Computed values

[r2SCAN meta-GGA] Ce2Fe12P7 (P-6): stiffness matrix element C11 = 307 GPa, stiffness matrix element C12 = 87.9 GPa, stiffness matrix element C13 = 63.4 GPa, stiffness matrix element C33 = 251 GPa, stiffness matrix element C44 = 121 GPa
[r²SCAN+rVV10] OPuSbSe2 (P4/nmm): average Bader charge of Pu = 2.08 e, average Bader charge of Sb = 0.92 e, average Bader charge of O = -1.30 e, average Bader charge of Se = -0.85 e
[r2SCAN meta-GGA] La3ZrIn12 (P4/mmm): ħω_p (intraband, unscreened) = 4.54 eV, minimum unscreened plasma energy over polarizations = 4.12 eV, lowest plasmon energy = 12.03 eV, quasi-static Q_LSPR (−ε1/ε2) at 633 nm = 0.55, solar absorptance αs (opaque) = 31 %, visible light transmittance of a 10 nm film = 20 %
[r²SCAN+rVV10] silver bismuth neptunium sulfide (Ag2Bi2NpS6) (C2/m): electron effective mass me* along the b direction = 5.6 m_e, conduction-band effective mass at 9° from [10−1] = 6.0 m_e, conduction-band effective mass at 14° from [101] = 10 m_e
[r2SCAN meta-GGA] Sc4CoPt3 intermetallic (I4/mmm): ε2^inter(0.5 eV) = 66, ε2^inter(0.75 eV) = 35, ε2^inter(1 eV) = 21, ε2^inter(1.25 eV) = 22, ε2^inter(1.5 eV) = 16, ε2^inter(2 eV) = 12
[r2SCAN meta-GGA] Y2Ni2Pt5Zn intermetallic (P4/mbm): formation energy from the elements = -0.83 eV per atom
[r²SCAN+SOC] ClHgO4Re (C2/m): SOC-induced valence-band spin splitting = 0.00 meV, valence-band spin-splitting coefficient α = 0.00 eV Å, conduction band spin-splitting energy = 0.00 meV, k-linear conduction-band spin-splitting coefficient = 0.00 eV Å
[r²SCAN+rVV10] rubidium bismuth magnesium telluride (RbBiMgTe3) (P21/m): principal EFG component Vzz at the Rb site = -0.90 ×10²¹ V/m², asymmetry parameter of the electric field gradient at Rb = 0.03, magnitude of CQ(Rb) = 2.90 MHz, highest Rb NQR frequency = 1.45 MHz, principal EFG component Vzz at the Bi site = -9.64 ×10²¹ V/m², asymmetry parameter of the electric field gradient at Bi = 0.03
[r2SCAN meta-GGA] Sr2TaNiS5 (P21): atomic volume = 21.5 Å3/atom
[r²SCAN+rVV10 shifted to the HSE06 gap] potassium cerium bismuth selenide (K2CeBiSe4) (P2/m): static refractive index n(0) = 2.34, high-frequency dielectric constant ε∞ = 5.47, index of refraction n for 589 nm light = 2.45, double refraction at long wavelengths = 0.178, birefringence value (Δn) at λ = 589 nm = 0.221, direct-transition absorption onset at α = 1 × 10⁴ cm⁻¹ = 4.09 eV
[r²SCAN+rVV10] BaSr2PbS4 (Imma): Sr–S nearest-neighbor distance = 2.99 Å, Pb–S nearest-neighbor distance = 3.06 Å, Ba–S nearest-neighbor distance = 3.11 Å
[r2SCAN meta-GGA] calcium palladium nitride (CaPdN) (P42/mmc): CIELAB lightness L* = 64, CIE 1976 a* coordinate = 7, b* value = 5, chroma in the CIE L*a*b* colour space = 9